DFT results

With PBE0-D3(BJ)//ωB97X-D3(BJ), we obtain for the gas-phase ligand exchange MoCl5 + Al(CH3)3 → Mo(CH3)Cl4 + Al(CH3)2Cl (remark: not checked against measurements) an enthalpy of reaction at 298 K of -90.3 kJ mol⁻¹.
Calculations on the gas-phase oxidative addition CoCp(CO) + SiH2Cl2 → Co(SiH2Cl)CpCl(CO) with PBE0-D3(BJ)//ωB97X-D3(BJ) (remark: the same calculation in ωB97M-V missed its lab check on transition metals' reaction enthalpies) yield an enthalpy of reaction at 298 K of -34.6 kJ mol⁻¹.
Calculations on the gas-phase reaction Sc(NHMe)3 → ScH(NHMe)2 + HN=CH2 with r²SCAN-D4//PBE0-D3(BJ) (remark: not checked against measurements) yield a reaction enthalpy at 298 K of 219.4 kJ mol⁻¹.
With PW6B95-D3(BJ)//ωB97X-D3(BJ), we obtain for the gas-phase silylation Ni(acac)2 + SiH4 → Ni(SiH3)(acac) + Hacac (Hacac: acetylacetone (enol), acac: acetylacetonate) (remark: not checked against measurements; a ground state's spin is unsure) an enthalpy of reaction at 298 K of 146.7 kJ mol⁻¹.
Calculations on the gas-phase reaction GaH2(NHMe) → GaH3 + HN=CH2 with ωB97M-V//PBE0-D3(BJ) (remark: not checked against measurements) yield a reaction enthalpy at 298 K of 156.7 kJ mol⁻¹, a ΔG_r at 298 K and 1 bar of 114 kJ mol⁻¹, a ΔG_r at 500 K and 1 bar of 86 kJ mol⁻¹ and a ΔG_r at 700 K and 1 bar of 58 kJ mol⁻¹.
With ωB97M-V//PBE0-D3(BJ), we obtain for the gas-phase reaction Co(acac)3 + NH3 → Co(NH2)(acac)2 + Hacac (acac: acetylacetonato) (remark: not checked against measurements; a ground state's spin is unsure) a reaction enthalpy at 298 K of 142.5 kJ mol⁻¹, a ΔG_r at 298 K and 1 bar of 114 kJ mol⁻¹, a ΔG_r at 500 K and 1 bar of 93 kJ mol⁻¹ and a ΔG_r at 700 K and 1 bar of 71 kJ mol⁻¹.
Calculations on the gas-phase reaction ZnEt2 + H2O → ZnEt(OH) + C2H6 with ωB97M(2)//PBE0-D3(BJ) (remark: not checked against measurements) yield a reaction enthalpy at 298 K of -77.7 kJ mol⁻¹.
With ωB97M-V//ωB97X-D3(BJ), we obtain for the formation of CoH(tmeda)Cl and SiH3SiH2Cl from Co(tmeda)Cl2 and Si2H6 by gas-phase ligand exchange (tmeda: tetramethylethylenediamine) (remark: not checked against measurements) an enthalpy of reaction at 298 K of 95.0 kJ mol⁻¹, a ΔG_r at 1 bar and 100 °C of 85.0 kJ mol⁻¹, a ΔG_r at 1 bar and 200 °C of 82.1 kJ mol⁻¹, a ΔG_r at 1 bar and 300 °C of 79.1 kJ mol⁻¹ and a ΔG_r at 1 bar and 400 °C of 76.0 kJ mol⁻¹.
With ωB97M-V//PBE0-D3(BJ), we obtain for the gas-phase reaction cyclo[C(CH(CH3)2)CH2CH2CH(CH3)CH2CH] → cyclo[C(CH(CH3)2)CHCH2CH(CH3)CHCH] + H2 (remark: not checked against measurements) a reaction enthalpy at 298 K of 119.9 kJ mol⁻¹.
Calculations on the gas-phase reaction Al(CH3CH(CH2)CH3)3 → Al(CH3CH(CH2)CH3)2(CH3) + CH3CHCH2 with optB88-vdW//PBE0-D3(BJ) (remark: not checked against measurements) yield a reaction enthalpy at 298 K of 74.5 kJ mol⁻¹.
Calculations on the gas-phase reaction C6H5NH2 + Si(OH)3(Si(OH)3) → SiH(OH)3 + Si(OH)3(NHC6H5) (second reactant: a molecular model of an oxygen vacancy, which is an Si-Si bond; surface modeled: silica) with ωB97M-V//ωB97X-D3(BJ) (remark: not checked against measurements) yield an enthalpy of reaction at 298 K of -99.0 kJ mol⁻¹, a ΔG_r at 1 bar and 100 °C of -100.9 kJ mol⁻¹, a ΔG_r at 1 bar and 200 °C of -101.2 kJ mol⁻¹, a ΔG_r at 1 bar and 300 °C of -101.5 kJ mol⁻¹ and a ΔG_r at 1 bar and 400 °C of -101.7 kJ mol⁻¹.
With r²SCAN-D4//ωB97X-D3(BJ), we obtain for the gas-phase abstraction MoH2Cp2 + O → MoHCp2 + OH (remark: the same calculation in ωB97M-V missed its lab check on transition metals' reaction enthalpies) an enthalpy of reaction at 298 K of -154.4 kJ mol⁻¹.
With PW6B95-D3(BJ)//ωB97X-D3(BJ), we obtain for the vapor-phase conversion of Al(CH3)2Cl and AlH(CH3)2 into AlH(CH3)Cl and Al(CH3)3 by exchange of ligands (remark: not checked against measurements) an enthalpy of reaction at 298 K of 4.7 kJ mol⁻¹.
Calculations on the gas-phase reaction La(OtBu)3 → La(OH)(OtBu)2 + Me2C=CH2 with CCSD(T)//PBE0-D3(BJ) (remark: not checked against measurements) yield a reaction enthalpy at 298 K of 68.6 kJ mol⁻¹.
Calculations on the gas-phase reaction GaH2(hmds) → GaH + SiMe3(NHSiMe3) (hmds: bis(trimethylsilyl)amido) with ωB97M(2)//PBE0-D3(BJ) (remark: not checked against measurements) yield a reaction enthalpy at 298 K of 118.7 kJ mol⁻¹.
With CCSD(T)//ωB97X-D3(BJ), we obtain for the protonolysis channel of the gas-phase RhCl(CO)2 + CH3CH(CH3)OH reaction leading to Rh(CH3CH(CH3)O)(CO)2 + HCl (remark: the same calculation in ωB97M-V missed its lab check on transition metals' reaction enthalpies) an enthalpy of reaction at 298 K of 37.6 kJ mol⁻¹.
Calculations on the gas-phase reaction Rh2Cl2(PF3)4 → Rh2Cl2(PF3)3 + PF3 with ωB97M-V//PBE0-D3(BJ) (remark: not checked against measurements) yield a reaction enthalpy at 298 K of 196.8 kJ mol⁻¹.
Calculations on the gas-phase reaction PhEt → cyclo[C(CH2)CHCHCHCHCH] + CH3 (PhEt: ethylbenzene) with RPBE//PBE0-D3(BJ) yield a reaction enthalpy at 298 K of 280.8 kJ mol⁻¹.
With r²SCAN-D4//ωB97X-D3(BJ), we obtain for the protolytic elimination of HI from TiI4 + H2O2 to form Ti(OOH)I3 in the gas phase (remark: the same calculation in ωB97M-V missed its lab check on transition metals' reaction enthalpies) an enthalpy of reaction at 298 K of -26.0 kJ mol⁻¹.
With r²SCAN-D4//PBE0-D3(BJ), we obtain for the gas-phase reaction Ru(EtCp)(dmpd) + H2O → Ru(dmpd)(OH) + EtCpH (dmpd: 2,4-dimethylpentadienyl) (remark: not checked against measurements) a reaction enthalpy at 298 K of 200.4 kJ mol⁻¹.
With CCSD(T)//ωB97X-D3(BJ), we obtain for the abstraction reaction MoO2Cl2 + SiCl3 → MoO2Cl + SiCl4 in the gas phase (remark: the same calculation in ωB97M-V missed its lab check on transition metals' reaction enthalpies) an enthalpy of reaction at 298 K of -49.1 kJ mol⁻¹.
Calculations on the gas-phase reaction BH2I → BHI + H with ωB97M(2)//PBE0-D3(BJ) (remark: not checked against measurements) yield a reaction enthalpy at 298 K of 435.5 kJ mol⁻¹.
Calculations on the gas-phase reaction In(NEtMe) → InH + MeN=CHMe with r²SCAN-D4//PBE0-D3(BJ) (remark: not checked against measurements) yield a reaction enthalpy at 298 K of 135.7 kJ mol⁻¹.
With optB88-vdW//PBE0-D3(BJ), we obtain for the gas-phase reaction ScCp3 → ScCp2 + Cp (remark: not checked against measurements) a reaction enthalpy at 298 K of 294.7 kJ mol⁻¹.